Calculated properties

When silver on the zirconium site in baddeleyite (O2Zr) (charge +2, spin 1/2, about C1 symmetry, nucleus: O with 1 Ag at 2.06 Å and 3 Zr at 2.19 to 2.38 Å, 2.72 Å from the atom with the most spin) is calculated with hybrid DFT (HSE06) (remark: a lower, rearranged state exists), the isotropic hyperfine interaction with the oxygen-17 nucleus is -5.92 MHz, the ¹⁷O dipolar hyperfine coupling T (A∥ = a_iso + 2T) is -5.62 MHz, the C_Q(¹⁷O) is -7.98 MHz, the EFG asymmetry (V_xx − V_yy)/V_zz is 0.17, the N↑ − N↓ in the atom's Voronoi cell is 0.038 electrons and the site-projected net spin of s character (PAW sphere) is 0.001 electrons.
When a pair made of magnesium on the titanium site and magnesium on the titanium site in rutile O2Ti (charge -1, spin 1/2, about C1 symmetry, nucleus: O with 3 Ti at 1.91 to 2.05 Å, 2.94 Å from the atom with the most spin) is calculated with PBEsol on HSE06 geometries (remark: this charge is never the stable one), the isotropic hyperfine interaction with the oxygen-17 nucleus is -3.55 MHz, the ¹⁷O dipolar hyperfine coupling T (A∥ = a_iso + 2T) is -7.36 MHz, the C_Q(¹⁷O) is 1.44 MHz and the N↑ − N↓ in the atom's Voronoi cell is 0.045 electrons.
When In_5 on Mo(110)-(2×1)-O (0.5 ML, threefold hollow sites) (minimum-energy configuration found, non-reacted with the surface) is calculated with DFT (PBEsol) (remark: the same calculation in r2SCAN+rVV10 missed its lab check; a larger cell may hold a lower, longer shape), the energy gain per atom on clustering of isolated adatoms (positive if clustering is favorable) is 0.06 eV, the E_(N−1) + E_1 − E_N (adsorbed clusters and isolated adatom) is 0.10 eV, the cluster binding energy per atom with respect to atoms in vacuum (> 0 if bound) is 2.79 eV and the E_frag (3 + 2 atoms, fragments adsorbed) is -0.16 eV.
When a 5-atom W nanocluster on the clean surface of hexagonal La2O3, (0001) orientation (minimum-energy configuration found, non-reacted with the surface) is calculated with r²SCAN+rVV10 (remark: this method missed its lab check), the energy gain per atom on clustering of isolated adatoms (positive if clustering is favorable) is 2.96 eV, the E_(N−1) + E_1 − E_N (adsorbed clusters and isolated adatom) is 3.87 eV, the energy per atom relative to the bulk metal is 3.21 eV, the cluster binding energy per atom with respect to atoms in vacuum (> 0 if bound) is 5.14 eV and the E_frag (3 + 2 atoms, fragments adsorbed) is 4.56 eV.
We ran optB88-vdW//rev-vdW-DF2 on SiH3CH3* → SiH2CH3* + H* on the Si-terminated Mo3Si(110) surface with 3.7 PF3/nm² preadsorbed (slab cell with a surface area of 1.35 nm²) (remark: the same calculation in rev-vdW-DF2 missed its lab check on clean surfaces' barriers; the layer rearranges into a higher form than its reference, and a lower one may exist; the saddle has no imaginary mode on a rigid slab) and found that its energy barrier for the surface reaction from the adsorbed initial state is 0.17 eV and its reverse activation energy relative to the separately adsorbed products is 0.21 eV.
We ran r²SCAN + Kubo-Greenwood on PBEsol geometries on randomly placed Y atoms on Si sites in YSi (Cmcm) (6.2 per 100 lattice sites, or 12% of the Si sites, atoms at rest, averaged over directions) and found that its residual electrical resistivity is 184 μΩ cm and its residual resistivity per unit defect concentration is 29 μΩ cm per % of sites.
We ran HSE06 (partly with r²SCAN force constants) + T-matrix on a substitutional sulfur atom in c-Si (net charge: +1, unpaired electrons: 1) (remark: not checked against measurements; leaves out scattering by the defect's spin or reorientation; from a small supercell, whose images affect the defect strongly) and found that its lowest resonance frequency in phonon scattering from the phase shifts, including broad resonances is 2.6 THz.
When monoclinic (P21/c) HfO2 with S on 1.56% of the anion sites (Hf32O63S cell at its equilibrium lattice parameters) is calculated with r²SCAN+rVV10 (remark: not checked against measurements), the mean electronic dielectric constant is 4.70.
When I⁻ formation from gaseous NbI5 by electron-induced ion-pair dissociation, leaving NbI4⁺ is calculated with CCSD(T)//ωB97X-D3(BJ) (remark: not checked against measurements), the reaction threshold energy from thermochemistry at 0 K is 5.39 eV.
We ran r²SCAN+rVV10 on H-terminated 4H-SiC(0001) (one H per top Si) with 3.1 H per nm² replaced by Br (0.98 nm² slab cell) (remark: on the hexagonally stacked one of this polytype's two terraces) and found that its Q_Bader (mean, before modification) of surface Si that ends up bonded to 1 added Br is 2.87 e, its mean Bader charge of surface Si bonded to 1 added Br, after modification is 2.86 e, its mean Si–C back-bond length before modification, for back bonds that stay intact, surface Si bonded to 1 of the added Br is 1.879 Å and its mean Si–C back-bond length after modification, intact back bonds of surface Si bonded to 1 added Br is 1.870 Å.
When a pair made of a vacant oxygen site and antimony on the germanium site in tetragonal GeO2 (energetically preferred configuration in each charge state) is calculated with DFT (r2SCAN) (remark: not checked against measurements), the min eig(P_ij), elastic dipole tensor, q = +1, E_F − E_VBM = 0 (positive for expansion) is 4.0 eV, the elastic dipole tensor, middle principal component, q = +1, E_F at VBM, positive if the defect expands the lattice is 11.1 eV and the maximum eigenvalue of the elastic dipole tensor P_ij for q = +1 and E_F = E_VBM (positive = expansive) is 16.8 eV.
We ran r²SCAN on r²SCAN+rVV10 geometries on a surface Zn atom (bonded to 2 O and F, and to F of the adsorbate; 2.6 Å below the adsorbate-free surface's top heavy atom) beside reacted MoF6 (split into F5MoO (with O from the slab, on Zn) and F (on Zn)) on wurtzite ZnO(10-10) bearing 11.9 F per nm² after fluorination (surface concentration Γ = 0.75 nm⁻²) (remark: the surface is metastable, as it has a lower form; other products may be lower) and found that its ground-state partial charge on Zn from Bader analysis is 1.37 e and its net Bader charge of the core-ionized zinc atom, core-hole charge included is 1.97 e.
We ran binary-encounter-Bethe (BEB) theory on Hartree-Fock orbitals with an ωB97M-V threshold on gaseous VOCl (name: chlorooxovanadium) (remark: not checked against measurements) and found that its total electron ionization cross section at 12 eV is 0.205 Å² and its total electron ionization cross section at 15 eV is 1.20 Å².
We ran RPBE//rev-vdW-DF2 on an adlayer of iPr-amd on Al/Cu-terminated η2-CuAl(001) (axes b < c < a) (1.48 nm² cell, iPr-amd: N,N'-diisopropylacetamidinate) (remark: not checked against measurements) and found that its average formation energy ΔE_form per adsorbed species at 0.7 adsorbates/nm², with gaseous CH4, NH3 and H2 as references is 7.56 eV, its average formation energy ΔE_form per adsorbed species at 1.4 adsorbates/nm², with gaseous CH4, NH3 and H2 as references is 7.66 eV and its average formation energy ΔE_form per adsorbed species at 2.0 adsorbates/nm², with gaseous CH4, NH3 and H2 as references is 8.75 eV.
When *CH3OH → *CH2OH + *H on PF3*-precovered Ir(111), 2.9 PF3* nm⁻² (slab cell with a surface area of 1.03 nm²) is calculated with r²SCAN+rVV10//rev-vdW-DF2 (remark: the same calculation in rev-vdW-DF2 missed its lab check on clean surfaces' barriers), the energy barrier for the surface reaction from the adsorbed initial state is 0.78 eV, the reverse activation energy relative to the separately adsorbed products is 1.04 eV and the change in transition-state energy from the clean surface, with both energies relative to the gas is 0.00 eV.
When Zn on Al's site next to a vacancy of Al in wurtzite AlN (P63mc) (charge 0, spin 1, about Cs symmetry) is calculated with PBEsol on HSE06 geometries (remark: the ground state is unsure; may be spin-contaminated), the spin population summed over all Al atoms is 0.04 electrons, the spin population summed over all N atoms is 1.98 electrons and the spin population summed over all Zn atoms is -0.03 electrons.